formula; case; method; remark; result
gas-phase reaction InEt2(hmds) + H2O → InEt(hmds)(OH) + C2H6; hmds: bis(trimethylsilyl)amido; CCSD(T)//PBE0-D3(BJ); not checked against measurements; molar enthalpy of reaction, Δ_rH_m, at 298 K -59.1 kJ mol⁻¹
interstitial hydrogen close to the interface between Al2O3 and GaN(0001); in GaN, 0.8 Å from interface 2 on its N face (000-1) facing Al2O3, relaxed with 1 N bond(s) at charge +1 and 3 Al bond(s) at charge -1; DFT-r2SCAN; "one site in one model; its depth differs with its charge; the same calculation in HSE06 missed its lab check"; thermodynamic charge-state transition energy (+1/-1) from the valence band top of GaN 2.30 eV